r2SCAN meta-GGA run on MnCu4S4 (P-43m, #215) finished: average discharge voltage to a 0.05 V cutoff vs. Li metal = 1.47 V, gravimetric Li capacity (0.05 V lower cut-off) = 597 mAh/g, volume expansion on discharge to 0.05 V vs. Li metal = 78 %
r2SCAN meta-GGA run on MoCu3Se4 (P-43m, #215) finished: average discharge voltage to a 0.05 V cutoff vs. Li metal = 1.49 V, gravimetric Li capacity (0.05 V lower cut-off) = 423 mAh/g, volume expansion on discharge to 0.05 V vs. Li metal = 62 %